Simulation summary

We ran RPBE//rev-vdW-DF2 on the reaction Rh(MeCp)(chd)* → Rh(chd)* + (MeCp)* on Rh(211) precovered with 7.9 NH per nm² (1.78 nm² cell, chd: 1,3-cyclohexadiene) (remark: getting through the layer probably has a higher barrier) and found that its energy of the transition state relative to the gas-phase reactant is 2.62 eV.
When an ordered monolayer of the phosphonic acid C11H25O4P (R-PO(OH)2 → RPO3H* + H*, R = 11-hydroxyundecyl, H* on a surface anion) on clean wurtzite ZnO(10-10) is calculated with rev-vdW-DF2 (remark: not checked against measurements; a small difference, which magnifies errors; at one density or more, a proton has passed between the heads, so the equation gives their average form), the reaction energy per added molecule (on going from 2.98 to 3.98 per nm², negative if favourable) is -3.1 eV.
When the wet chemical oxidation of the In-P bond in InP (cluster model In(OH)2(H2O)-PH2) by aqueous H2O2 (3 further explicit waters, etchant at 1 mol/L, multistep oxidation) is calculated with r²SCAN-D4/SMD//B3LYP-D4 (remark: this method missed its lab check; includes the metal's uptake of water; the metal may hold too few waters), the Gibbs energy of the second transition state relative to the separated reactants (In-O forms, 25 °C) is -323.4 kJ/mol, the Gibbs energy of the second intermediate relative to the separated reactants (with the bond whole and a new group other than water on the metal after the oxidant has split, 25 °C) is -337.8 kJ/mol and the Gibbs energy of the third transition state relative to the separated reactants (In-O forms and 2 H transfers, 25 °C) is -309.7 kJ/mol.
When cleavage of the Si–C bond in Si(OH)3-CH3, a molecular model of low-k organosilicate glass, by the HF2⁻ ion in water (no further explicit waters, etchant at 1 mol/L, associative path) is calculated with ωB97M-V/C-PCM//B3LYP-D4 (remark: this method missed its lab check; B3LYP-D4 and ωB97M-V disagree, so the saddle may be misplaced; with so few waters the barrier may be far off), the Gibbs energy barrier at 25 °C (largest rise from the reactants or any minimum reached first) is 146.0 kJ/mol and the log10 of the Eyring rate per bond in s⁻¹ (25 °C, 1 mol/L of etchant) is -12.8.
We ran ωB97M-V/C-PCM//B3LYP-D4 with no outer waters on the formation of [TiCl(OH)(H2O)4]⁺ by H⁺-coupled single-electron reduction of [TiOCl(H2O)4]⁺ in water (remark: the same calculation in ωB97M-V/SMD missed its lab check) and found that its standard reduction potential vs SHE is 0.40 V.
When Pt grown on Pt(111) by thermal CpPtMe3/N2O ALD (doses: 10 Pa for 2 s then 100 Pa for 10 s, with 5 s purges) is calculated with a mean-field microkinetic model on rev-vdW-DF2 (worse than guessing on published processes) (remark: this model missed its lab check; the precursor already loosens a ligand as it lands; the model has no sink for the precursor's carbon, so any that stays limits growth; rests on which adsorbates are assumed to crowd each other; the precursor may go on decomposing, so the real window may end far lower; the film may be impure), the lowest temperature of the ALD window (scanned from 50 to 400 °C) is 375 °C.
When a single Ir adatom on monolayer h-BN under 1.5% of biaxial tension is calculated with r²SCAN+rVV10 (remark: functionals disagree on its spin), the distance to the nearest B atom (at its lowest site) is 2.39 Å, the height above the clean surface's outermost atom (at its lowest site) is 1.89 Å, the Bader charge (at its lowest site) is -0.05 e and the magnitude of its Hirshfeld spin moment (at its lowest site) is 2.59 μB.
We ran CCSD(T)//ωB97X-D3(BJ) on dissociative ionization of gaseous ZrCl4(OH2) to ZrCl4⁺ + H2O + 2e⁻ by electron impact (remark: not checked against measurements) and found that its thermochemical threshold energy at 0 K is 12.02 eV.
We ran r²SCAN on HSE06 geometries on N on As's site next to Si on Ga's site in zinc-blende GaAs (F-43m) (charge 0, spin 1/2, about Cs symmetry, nucleus: Ga with 4 As at 2.45 to 2.48 Å, 6.7 Å from the atom with the most spin, mean of 2 alike) (remark: this charge is never the stable one; probably depends on the cell's size; rough, as it's sensitive to the k-mesh; the isotropic part lacks core polarization; in a test radical the isotropic part was over 25% off the all-electron value) and found that its isotropic ⁶⁹Ga hyperfine coupling a is 107 MHz and its axial ⁶⁹Ga hyperfine coupling b (A∥ = a + 2b) is 1.89 MHz.
When Hf (#194) (in tension along [10-10], other stresses relaxed) is calculated with RPBE (remark: not checked against measurements; in r2SCAN an instability sets in before the peak), the engineering tensile strain at the peak stress is 22.5 %.
When Br on P's site in In4AsP3 (P-43m) (an ordered alloy) is calculated with r²SCAN+rVV10 with HSE06 band edges, the highest stable charge is 2 e and the lowest stable charge is 0.00 e.
When anatase TiO2 co-doped with 4 Zn and 8 Sb on Ti sites per 12 formula units (lowest arrangement found, stress-free, space group Cm, the ideal anatase cell's axes a ≤ b) is calculated with r²SCAN+rVV10 (remark: not checked against measurements; includes local shifts around the defects), the ionic polarization from formal charges is 2.0 μC/cm².